Crystal; Symmetry; Case; Functional; Remark; Net spin moment of the cell [μB]; Largest spin moment on one atom [μB]
ordered Mg0.25Hg0.25Zn0.5Se; #121; copper-for-zinc substitution, substituted fraction x = 1/8; r2SCAN+D4; doubtful; 0.379; 0.139